DFT results

Al8P5As3 in Pm / DFT (r2SCAN) (remark: doubtful) / electron effective mass: 0.33 electron masses
ordered W0.5Mo0.5S0.5Te1.5 in P3m1, #156 / optB88-vdW / volume: 24.8 Å³ per atom